First-principles data

According to r²SCAN, Ba3Si4 [P42/mnm] (+1.5% biaxial strain in the (110) plane) has a total energy per atom referenced to zero strain of 2.941 meV atom⁻¹ and a direction-averaged in-plane stress σip (positive for tension) of 1.055 GPa.